* NaTaWN4 in Pna21: r2SCAN meta-GGA net moment 0.00 μB per atom
* Ag₂InAlO₄ (silver indium aluminum oxide) in C2/c: r2SCAN meta-GGA net moment 0.00 μB per atom
* W₃OsC₄ (tungsten osmium carbide) in P6̄m2: r2SCAN meta-GGA net moment 0.00 μB per atom
* YCoMnO5 in P-1: r²SCAN+U (remark: the magnetic order is undecided) net moment 0.19 μB per atom
* OsSe6 in C2: r²SCAN+rVV10 net moment 0.00 μB per atom
* Ag₂CuSbO₄ in P1: r²SCAN+rVV10 (remark: the magnetic order is undecided) net moment 0.07 μB per atom
* Zn₂SnO₄(CO₂) in R3̄m: r²SCAN+rVV10 net moment 0.00 μB per atom
* Ni2HfO5 in R-3m: r²SCAN+U net moment 0.00 μB per atom
* MgScSbO₅ in C2/c: r²SCAN+rVV10 net moment 0.00 μB per atom
* Co-Rh-Pd compound Co₆RhPd in Fm3̄m: r2SCAN meta-GGA net moment 1.64 μB per atom
* AgTeO₃ in R3: r²SCANh net moment 0.00 μB per atom
* Fe-Co-Al compound FeCoAl₄ in P4/mmm: r2SCAN meta-GGA net moment 0.00 μB per atom